DFT results

| Formula | Space group | Method | Remark | Maximum zone-center phonon frequency (no LO-TO splitting) [cm-1] |
|---|---|---|---|---|
| Bi2S2Se | No. 166 | rVV10 | without LO-TO splitting | 241 |
| Ca2AgGaN | No. 11 | DFT-PBEsol | without LO-TO splitting | 554 |
| Au5Cu2 | No. 15 | PET-OMAD-S (machine-learned potential) | without LO-TO splitting | 174 |
| Sc2Rh6B | No. 225 | DFT-PBEsol | without LO-TO splitting | 630 |
| Ba4AgGe | No. 15 | PET-OMAD-S (machine-learned potential) | without LO-TO splitting | 108 |
| Hf4GeSi | P4/mcc | DFT-PBEsol | without LO-TO splitting | 343 |
| Ga2Ge2O7 | No. 12 | DFT-PBEsol | without LO-TO splitting | 1044 |
| Pb4SnSe2Te3 | No. 12 | SevenNet-l3i5 (machine-learned potential) | without LO-TO splitting | 135 |
| TaV5C4 | No. 12 | DFT-PBEsol | without LO-TO splitting | 792 |
| CoNi2Sn4 | No. 12 | DFT-PBEsol | without LO-TO splitting | 259 |
| TiTaIr2 | No. 123 | DFT-PBEsol | without LO-TO splitting | 290 |
| MnCo2Se6 | No. 12 | rVV10 | without LO-TO splitting | 262 |
| AuCuF6 | R-3 | PET-MAD-S 1.6+D3(BJ) (machine-learned potential) | without LO-TO splitting | 549 |
| NbFeIrAl | No. 216 | DFT-PBEsol | without LO-TO splitting | 308 |
| magnesium bismuthide | No. 167 | DFT-PBEsol | without LO-TO splitting | 253 |
| VPd | No. 123 | DFT-PBEsol | without LO-TO splitting | 239 |
| BaSr2Ca3 | No. 123 | PET-MAD-S 1.6 (machine-learned potential) | doubtful: it relaxed to a cell whose proportions differ from the given one's by over 8%; without LO-TO splitting | 134 |
| Pt2Pd2Ni5 | No. 12 | PET-OMat-S (machine-learned potential) | without LO-TO splitting | 242 |
| NaRuPb2O6 | No. 14 | SevenNet-l3i5 (machine-learned potential) | without LO-TO splitting | 562 |
| Sc2BiSe | R-3m | PET-MAD-S 1.6 (machine-learned potential) | without LO-TO splitting | 213 |
| TaPt | P4/nmm | EAM (force field) | doubtful: it relaxed to a cell whose proportions differ from the given one's by over 8%; without LO-TO splitting | 144 |
| CsKZnSn | No. 40 | PET-OMAD-S (machine-learned potential) | without LO-TO splitting | 234 |
| MgNbCo2 | No. 123 | SevenNet-l3i5 (machine-learned potential) | without LO-TO splitting | 272 |
| Ti2TaNi | No. 123 | DFT-PBEsol | doubtful: it relaxed to a cell whose proportions differ from the given one's by over 8%; without LO-TO splitting | 264 |